Computed values

CaZn₄Te₅ (space group I4̄m2) was studied in GGA-PBEsol (remark: doubtful), where its average high-frequency dielectric constant equals 8.017 and its n_∞ (orientational average) equals 2.832.
CsLiMgS₂ (space group C2/m) was studied in HISS, where its electron effective mass equals 0.37 mₑ.
Within r²SCAN, TaVNbRu (space group Imma) is found to have a mean nearest-neighbour (NN) distance of vanadium for a coordination number of 8 of 2.725 Å.
RbC (space group P6̄2m) was studied in r²SCAN, where its V/N equals 27.4 Å3/atom.
In₂GaN₃ (space group P3̄m1) (pressurized to 5 GPa) was studied in r²SCAN, where its volumetric change equals -2.332 %.
Within r²SCAN, CaY₂AlO (space group P4/mmm) is found to have a V/N of 21.3 Å3/atom.
Cd2Sb2O7 (space group C2/m) was studied in r²SCAN, where its V/N equals 15.6 Å3/atom.
Within PET-MAD-S 1.6 (machine-learned potential), V₂MoPd (space group P4/mmm) (remark: without LO-TO splitting) is found to have a highest Γ-point phonon frequency of 266 cm⁻¹.